Simulation summary

Formula & Symmetry & Method & Hole mass (harmonic mean over directions) [m_e] & Energy of mixing from InSiTe3 and InSiS3 in the P-31m structure [meV/atom] \\
\hline
InSiTe2S & C2 & BEEF-vdW & 0.567 & 9.114 \\